Simulation summary

| crystal | space group | functional | bulk modulus B [GPa] |
|---|---|---|---|
| Mo4Ru | No. 166 | DFT-r2SCAN | 277 |
| K4GaAl2Si3O12Br | No. 9 | DFT-r2SCAN | 81 |